DFT results

crystal; symmetry; case; theory; computed band gap Eg [eV]
Zr2GeTiO8; I-4; -; hybrid DFT (HSE06); 4.9
MnGaSn; I4mm, tetragonal; biaxially strained by +1.5% in the (001) plane; DFT (r2SCAN); 0.0